Calculated properties

[transition-state theory on rev-vdW-DF2//r2SCAN+rVV10] clean (0001) surface of ruthenium, reaction Cu(hfac)2 → Cu(hfac)* + hfac* (Cu(hfac)2 = bis(hexafluoroacetylacetonato)copper), in-plane cell area 1.57 nm², pressure of the gas 10 Pa (remark: this method missed its lab check on sticking probabilities; a higher saddle may lie on the way; an unconfirmed saddle; crowded by its periodic images; the adsorbed molecule has a nearly broken bond; the product can fall back, so it assumes a further step that takes 1 s; with estimated vibrations): log10 of the site-normalised net rate (s⁻¹) at 150 °C, parallel reactions not considered = -6.5, log10 of the site-normalised net rate (s⁻¹) at 250 °C, parallel reactions not considered = -5.0, log10 of the site-normalised net rate (s⁻¹) at 350 °C, parallel reactions not considered = -3.9, log10 of the site-normalised net rate (s⁻¹) at 450 °C, parallel reactions not considered = -3.2
[transition-state theory on rev-vdW-DF2//r2SCAN+rVV10] a-Al2O3 with an OH site density of 7.2 sites/nm², reaction [C6H5O3P]H* + MoCl5 → [C6H5O3P]MoCl4* + HCl at a full inhibitor layer of phenylphosphonic acid (bound by PhPO3H2 + OH* → PC6H6O3* + H2O; 3.6 per nm²), in-plane cell area 1.11 nm², pressure of the gas 10 Pa (remark: not checked against measurements; a chelated product may be lower; one patch of a glass that a learned potential made; the slab has a lower form; with estimated vibrations): log10 of the site-normalised net rate (s⁻¹) at 250 °C, parallel reactions not considered = -15.7, log10 of the site-normalised net rate (s⁻¹) at 400 °C, parallel reactions not considered = -12.7, log10 of the site-normalised net rate (s⁻¹) at 550 °C, parallel reactions not considered = -10.8
[transition-state theory on rev-vdW-DF2//r2SCAN+rVV10] wurtzite CoO(0001) with 5.7 bridging OH per nm² (a model of cobalt's native oxide), reaction HfCp2Me2 → Hf(C5H5)2Me* + Me* (HfCp2Me2 = bis(cyclopentadienyl)dimethylhafnium), 1.40 nm² cell, gas at 10 Pa (remark: this method missed its lab check on sticking probabilities; a lower path may exist; the product can fall back, so it assumes a further step that takes 1 s; this method nearly closes the oxide's gap): log10 of the site-normalised net rate (s⁻¹) at 150 °C, parallel reactions not considered = 0.4, log10 of the site-normalised net rate (s⁻¹) at 250 °C, parallel reactions not considered = -1.0, log10 of the site-normalised net rate (s⁻¹) at 350 °C, parallel reactions not considered = -3.1, log10 of the site-normalised net rate (s⁻¹) at 450 °C, parallel reactions not considered = -4.7
[transition-state theory on r2SCAN+rVV10] bare W(110), reaction Hf(NMe2)4 → C8H23HfN4* + H* (by C-H scission; Hf(NMe2)4 = tetrakis(dimethylamido)hafnium) at a full inhibitor layer of aniline (bound by aniline → C6H6N* + ½ H2; 2.7 per nm²), 1.48 nm² cell, gas at 10 Pa (remark: not checked against measurements; an unconfirmed saddle; assumes that the H is carried off; the inhibitors move aside, over an unknown barrier; with estimated vibrations): log10 of the site-normalised net rate (s⁻¹) at 150 °C, parallel reactions not considered = -5.7, log10 of the site-normalised net rate (s⁻¹) at 250 °C, parallel reactions not considered = -6.0, log10 of the site-normalised net rate (s⁻¹) at 350 °C, parallel reactions not considered = -6.1
[transition-state theory on rev-vdW-DF2//r2SCAN+rVV10] bare (100) face of TiN, reaction [C4H9S]* + LaCp3 → C5H5* + [C4H9S]La(C5H5)2 (LaCp3 = tris(cyclopentadienyl)lanthanum) at a full inhibitor layer of butanethiol (bound by BuSH → C4H9S* + ½ H2; 5.6 per nm²), less one molecule per cell,, in-plane cell area 1.78 nm², pressure of the gas 10 Pa (remark: not checked against measurements; from a constrained structure, not a true saddle; in the adsorbed product the ligand only bridges to the surface; other bonds change too; the reference layer relaxed to a lower form; the separated products may be too high; the top may be a constrained point on the way into the layer; with estimated vibrations): log10 of the site-normalised net rate (s⁻¹) at 150 °C, parallel reactions not considered = -16.5, log10 of the site-normalised net rate (s⁻¹) at 250 °C, parallel reactions not considered = -13.5, log10 of the site-normalised net rate (s⁻¹) at 350 °C, parallel reactions not considered = -11.5
[transition-state theory on rev-vdW-DF2//r2SCAN+rVV10] methylated a-SiO2 (SiOCH model) with 2.8 Si-CH3 and 1.4 OH per nm², reaction O-H* + Ru(acac)2(CO)2 → O-Ru(acac)(CO)2* + Hacac (Ru(acac)2(CO)2 = bis(acetylacetonato)dicarbonylruthenium) at a full inhibitor layer of (dimethylamino)trimethylsilane (bound by SiMe3(NMe2) + H* → SiC3H9* + C2H7N; 0.7 per nm²), in-plane cell area 1.45 nm², pressure of the gas 10 Pa (remark: not checked against measurements; from a constrained structure, not a true saddle; one patch of a glass that a learned potential made; the slab may have a lower form; the top may be a constrained point on the way into the layer; with estimated vibrations): log10 of the site-normalised net rate (s⁻¹) at 150 °C, parallel reactions not considered = -15.6, log10 of the site-normalised net rate (s⁻¹) at 250 °C, parallel reactions not considered = -12.3, log10 of the site-normalised net rate (s⁻¹) at 350 °C, parallel reactions not considered = -10.6
[transition-state theory on HSE06-D3(BJ)//r2SCAN+rVV10] clean, unfunctionalized surface of amorphous HfO2, reaction Hf(NMe2)4 → Hf(NMe2)3* + NMe2* (Hf(NMe2)4 = tetrakis(dimethylamido)hafnium) at a full inhibitor layer of aniline (bound by aniline → C6H6N* + H*; 1.7 per nm²), less one molecule per cell,, in-plane cell area 1.19 nm², pressure of the gas 10 Pa (remark: not checked against measurements; from a constrained structure, not a true saddle; one patch of a glass that a learned potential made; other bonds change too; the constraint may raise the top; the reference layer relaxed to a lower form; with estimated vibrations): log10 of the site-normalised net rate (s⁻¹) at 150 °C, parallel reactions not considered = 0.5, log10 of the site-normalised net rate (s⁻¹) at 250 °C, parallel reactions not considered = 2.8, log10 of the site-normalised net rate (s⁻¹) at 350 °C, parallel reactions not considered = 3.9
[transition-state theory on r2SCAN+rVV10] bare Cu(100), reaction Hf(NEtMe)4 → C12H31HfN4* + H* (by C-H scission; Hf(NEtMe)4 = tetrakis(ethylmethylamido)hafnium), 1.01 nm² cell, gas at 10 Pa (remark: this method missed its lab check on sticking probabilities; assumes that the H is carried off; crowded by its periodic images): log10 of the site-normalised net rate (s⁻¹) at 150 °C, parallel reactions not considered = 3.6, log10 of the site-normalised net rate (s⁻¹) at 250 °C, parallel reactions not considered = 4.0, log10 of the site-normalised net rate (s⁻¹) at 350 °C, parallel reactions not considered = 4.0, log10 of the site-normalised net rate (s⁻¹) at 450 °C, parallel reactions not considered = 3.8
[transition-state theory on optB88-vdW//r2SCAN+rVV10] clean (0001) surface of cobalt, reaction Ru(acac)3 → C15H20O6Ru* + H* (by C-H scission; Ru(acac)3 = tris(acetylacetonato)ruthenium), in-plane cell area 1.47 nm², pressure of the gas 10 Pa (remark: r2SCAN+rVV10 missed its lab check on sticking probabilities; a higher saddle may lie on the way; assumes that the H is carried off; crowded by its periodic images; the adsorbed molecule has a nearly broken bond; with estimated vibrations): log10 of the site-normalised net rate (s⁻¹) at 150 °C, parallel reactions not considered = -0.5, log10 of the site-normalised net rate (s⁻¹) at 250 °C, parallel reactions not considered = 1.8, log10 of the site-normalised net rate (s⁻¹) at 350 °C, parallel reactions not considered = 3.3, log10 of the site-normalised net rate (s⁻¹) at 450 °C, parallel reactions not considered = 3.2
[transition-state theory on ωB97M-V//r2SCAN+rVV10] amorphous Si3N4 with 4.3 NH2 and 4.3 NH per nm², carrying the product of N-H* + MoO2(acac)2 → N-MoO2(acac)* + Hacac, reaction MoO2(acac)* + H2 → MoHO2* + Hacac, in-plane cell area 2.33 nm², pressure of the gas 10 Pa (remark: not checked against measurements; its edge-sharing tetrahedra may be unusually reactive; one patch of a glass that a learned potential made; the precursor's own reaction is doubtful; the reference surface relaxed to a lower form; the slab has a lower form): log10 of the site-normalised net rate (s⁻¹) at 150 °C, parallel reactions not considered = -15.8, log10 of the site-normalised net rate (s⁻¹) at 250 °C, parallel reactions not considered = -12.2, log10 of the site-normalised net rate (s⁻¹) at 350 °C, parallel reactions not considered = -9.8, log10 of the site-normalised net rate (s⁻¹) at 450 °C, parallel reactions not considered = -8.1
[transition-state theory on optB88-vdW//r2SCAN+rVV10] amorphous WO3 with 4.1 OH per nm² (a model of tungsten's native oxide), carrying the product of O-H* + Mo(cht)(CO)3 → O-Mo(CO)3(cht·H)*, reaction Mo(CO)3(cht·H)* + H2 → Mo(CO)2(cht·H)(H2)* + CO, in-plane cell area 1.46 nm², pressure of the gas 10 Pa (remark: not checked against measurements; one patch of a glass that a learned potential made; the precursor's own reaction is doubtful; with estimated vibrations): log10 of the site-normalised net rate (s⁻¹) at 150 °C, parallel reactions not considered = -11.7, log10 of the site-normalised net rate (s⁻¹) at 250 °C, parallel reactions not considered = -8.6, log10 of the site-normalised net rate (s⁻¹) at 350 °C, parallel reactions not considered = -6.5, log10 of the site-normalised net rate (s⁻¹) at 450 °C, parallel reactions not considered = -5.0
[transition-state theory on optB88-vdW//r2SCAN+rVV10] clean (111) surface of platinum, reaction C6H9* + H2O → hexyne + OH* at a full inhibitor layer of 3-hexyne (bound by hexyne → C6H9* + ½ H2; 3.0 per nm²), in-plane cell area 1.67 nm², pressure of the gas 10 Pa (remark: r2SCAN+rVV10 missed its lab check on layers' densities and losses; the loss may only thin the layer): log10 of the site-normalised net rate (s⁻¹) at 150 °C, parallel reactions not considered = -17.1, log10 of the site-normalised net rate (s⁻¹) at 250 °C, parallel reactions not considered = -13.6, log10 of the site-normalised net rate (s⁻¹) at 350 °C, parallel reactions not considered = -11.3, log10 of the site-normalised net rate (s⁻¹) at 450 °C, parallel reactions not considered = -9.6
[transition-state theory on rev-vdW-DF2//r2SCAN+rVV10] unpassivated (010)-oriented NiSi (Pnma axes, with b the smallest lattice constant), reaction Ru(tmm)(CO)3 → Ru(tmm)(CO)2* + CO* (Ru(tmm)(CO)3 = tricarbonyl(trimethylenemethane)ruthenium) at a full inhibitor layer of butanethiol (bound by BuSH → C4H9S* + H*; 4.4 per nm²), less one molecule per cell,, in-plane cell area 1.13 nm², pressure of the gas 10 Pa (remark: not checked against measurements; the product can fall back, so it assumes a further step that takes 1 s; the reference layer relaxed to a lower form; the slab has a lower form; with estimated vibrations): log10 of the site-normalised net rate (s⁻¹) at 150 °C, parallel reactions not considered = -28.8, log10 of the site-normalised net rate (s⁻¹) at 250 °C, parallel reactions not considered = -23.9, log10 of the site-normalised net rate (s⁻¹) at 350 °C, parallel reactions not considered = -21.5
[transition-state theory on rev-vdW-DF2//r2SCAN+rVV10] amorphous MoO3 with 4.1 OH/nm² (model of the native oxide on Mo), reaction C4H12NOSi* + H2 → C4H13NOSi + H* at a full inhibitor layer of bis(dimethylamino)dimethylsilane (bound by SiMe2(NMe2)2 + H* → SiC4H12N* + C2H7N; 2.0 per nm²), in-plane cell area 1.46 nm², pressure of the gas 10 Pa (remark: r2SCAN+rVV10 missed its lab check on layers' densities and losses; one patch of a glass that a learned potential made; with estimated vibrations): log10 of the site-normalised net rate (s⁻¹) at 150 °C, parallel reactions not considered = -18.6, log10 of the site-normalised net rate (s⁻¹) at 250 °C, parallel reactions not considered = -14.3, log10 of the site-normalised net rate (s⁻¹) at 350 °C, parallel reactions not considered = -11.4, log10 of the site-normalised net rate (s⁻¹) at 450 °C, parallel reactions not considered = -9.2
[transition-state theory on rev-vdW-DF2//r2SCAN+rVV10] clean distorted cubic-phase TaN(100), reaction [C6H5N]H* + MoO2Cl2 → [C6H5N]MoO2Cl* + HCl at a full inhibitor layer of aniline (bound by aniline → C6H6N* + ½ H2; 3.9 per nm²), in-plane cell area 1.54 nm², pressure of the gas 10 Pa (remark: not checked against measurements; from a constrained structure, not a true saddle; its electronic state is in doubt; the adsorbed precursor is ionized, so this holds only at about one per cell; the ideal slab's distortion is peculiar to this cell; with estimated vibrations): log10 of the site-normalised net rate (s⁻¹) at 250 °C, parallel reactions not considered = -18.8, log10 of the site-normalised net rate (s⁻¹) at 400 °C, parallel reactions not considered = -15.2, log10 of the site-normalised net rate (s⁻¹) at 550 °C, parallel reactions not considered = -12.9
[transition-state theory on optB88-vdW//r2SCAN+rVV10] clean (110) surface of molybdenum, reaction MoF6 → MoF4* + F* + F* at a full inhibitor layer of acetic acid (bound by AcOH → C2H3O* + O* + ½ H2; 3.9 per nm²), less one molecule per cell,, in-plane cell area 1.54 nm², pressure of the gas 10 Pa (remark: not checked against measurements; from a constrained structure, not a true saddle; other bonds change too; with estimated vibrations): log10 of the site-normalised net rate (s⁻¹) at 250 °C, parallel reactions not considered = 4.2, log10 of the site-normalised net rate (s⁻¹) at 400 °C, parallel reactions not considered = 1.4, log10 of the site-normalised net rate (s⁻¹) at 550 °C, parallel reactions not considered = -1.1
[transition-state theory on rev-vdW-DF2//r2SCAN+rVV10] a-InGaZnO4 with an OH site density of 6.9 sites/nm², reaction [C6H5N]H* + Ru(EtCp)2 → [C6H5N]Ru(EtCp)* + EtCpH (Ru(EtCp)2 = bis(ethylcyclopentadienyl)ruthenium) at a full inhibitor layer of aniline (bound by aniline + OH* → C6H6N* + H2O; 4.3 per nm²), less one molecule per cell,, in-plane cell area 1.16 nm², pressure of the gas 10 Pa (remark: not checked against measurements; a higher saddle may lie on the way; crowded by its periodic images; one patch of a glass that a learned potential made; the slab has a lower form; with estimated vibrations): log10 of the site-normalised net rate (s⁻¹) at 150 °C, parallel reactions not considered = -40.6, log10 of the site-normalised net rate (s⁻¹) at 250 °C, parallel reactions not considered = -33.2, log10 of the site-normalised net rate (s⁻¹) at 350 °C, parallel reactions not considered = -28.1
[transition-state theory on rev-vdW-DF2//r2SCAN+rVV10] H/Ge(100)-(2×1) at one H per dimer atom, reaction Ge-H* + SiCl4 → Ge-Cl* + SiHCl3, in-plane cell area 1.28 nm², pressure of the gas 10 Pa (remark: this method missed its lab check on sticking probabilities): log10 of the site-normalised net rate (s⁻¹) at 150 °C, parallel reactions not considered = -12.8, log10 of the site-normalised net rate (s⁻¹) at 250 °C, parallel reactions not considered = -10.2, log10 of the site-normalised net rate (s⁻¹) at 350 °C, parallel reactions not considered = -8.5, log10 of the site-normalised net rate (s⁻¹) at 450 °C, parallel reactions not considered = -7.2
[transition-state theory on HSE06-D3(BJ)//r2SCAN+rVV10] O-Mo(C6H6)(C6H6·H)*-decorated amorphous Ta2O5 (4.7 OH per nm²), made by O-H* + Mo(C6H6)2 → O-Mo(C6H6)(C6H6·H)*, reaction Mo(C6H6)(C6H6·H)* + H2 → Mo(C6H6·H)(H2)* + C6H6 (with the co-reactant's H-H bond parted), in-plane cell area 1.27 nm², pressure of the gas 10 Pa (remark: not checked against measurements; a lower path may exist; from a constrained structure, not a true saddle; one patch of a glass that a learned potential made; the slab has a lower form; with estimated vibrations): log10 of the site-normalised net rate (s⁻¹) at 150 °C, parallel reactions not considered = -7.5, log10 of the site-normalised net rate (s⁻¹) at 250 °C, parallel reactions not considered = -5.0, log10 of the site-normalised net rate (s⁻¹) at 350 °C, parallel reactions not considered = -3.4, log10 of the site-normalised net rate (s⁻¹) at 450 °C, parallel reactions not considered = -2.3
[transition-state theory on rev-vdW-DF2//r2SCAN+rVV10] disordered RuO2 layer on Ru(0001), with 3.8 OH per nm² (a model of ruthenium's native oxide), reaction [C4H10O3P]H* + Ru(EtCp)2 → [C4H10O3P]Ru(EtCp)* + EtCpH (Ru(EtCp)2 = bis(ethylcyclopentadienyl)ruthenium) at a full inhibitor layer of butylphosphonic acid (bound by BuPO3H2 + OH* → PC4H10O3* + H2O; 3.8 per nm²), 1.57 nm² cell, gas at 10 Pa (remark: not checked against measurements; a spectator ligand has slipped on or left its metal; from a constrained structure, not a true saddle; its electronic state is in doubt; one patch of a glass that a learned potential made; with estimated vibrations): log10 of the site-normalised net rate (s⁻¹) at 150 °C, parallel reactions not considered = -28.0, log10 of the site-normalised net rate (s⁻¹) at 250 °C, parallel reactions not considered = -22.9, log10 of the site-normalised net rate (s⁻¹) at 350 °C, parallel reactions not considered = -19.3
[transition-state theory on optB88-vdW//r2SCAN+rVV10] bare Ta(110), reaction MoCl5 → MoCl4* + Cl* at a full inhibitor layer of aniline (bound by aniline → C6H6N* + ½ H2; 2.4 per nm²), 1.23 nm² cell, gas at 10 Pa (remark: not checked against measurements; a product has no bond to the surface, and might desorb; the adsorbed precursor is ionized, so this holds only at about one per cell; the product can fall back, so it assumes a further step that takes 1 s; with estimated vibrations): log10 of the site-normalised net rate (s⁻¹) at 250 °C, parallel reactions not considered = 4.0, log10 of the site-normalised net rate (s⁻¹) at 400 °C, parallel reactions not considered = 0.2, log10 of the site-normalised net rate (s⁻¹) at 550 °C, parallel reactions not considered = -2.6
[transition-state theory on rev-vdW-DF2//r2SCAN+rVV10] wurtzite-phase ZnO(0001) hydroxylated to a coverage of 5.6 bridge-bonded OH per nm², reaction [C6H5N]H* + MoCl5 → [C6H5N]MoCl4* + HCl at a full inhibitor layer of aniline (bound by aniline + OH* → C6H6N* + H2O; 4.9 per nm²), in-plane cell area 1.44 nm², pressure of the gas 10 Pa (remark: not checked against measurements; from a constrained structure, not a true saddle; the adsorbed precursor is ionized, so this holds only at about one per cell; the final products' energy is unknown; the polar slab has an unscreened field; with estimated vibrations): log10 of the site-normalised net rate (s⁻¹) at 250 °C, parallel reactions not considered = -36.6, log10 of the site-normalised net rate (s⁻¹) at 400 °C, parallel reactions not considered = -28.6, log10 of the site-normalised net rate (s⁻¹) at 550 °C, parallel reactions not considered = -23.5